Simulation summary

According to DFT-PBEsol, the neutral V_Pt defect in Cs2PtCl3F3 (No. 42) (36-atom cell, from the pure elements) (remark: doubtful: the cell's symmetry or starting geometry may have kept it from a lower structure) has a formation enthalpy of 4.48 eV. At the DFT-PBEsol level, the neutral Al_In defect (site 2 of 3) in In5AlSb6 (No. 25) (24-atom cell, from the pure elements) shows a formation enthalpy of -0.04 eV. At the DFT-PBEsol level, a neutral Al-on-Si antisite in Ba3Al2Si2 (Immm) (35-atom cell, from the pure elements) shows a formation enthalpy of 0.96 eV. At the DFT-PBE level, the neutral V_O defect (site 2 of 2) in ordered Mg0.5Zn0.5O (No. 65) (32-atom cell, from the pure elements) shows a formation enthalpy of 4.53 eV.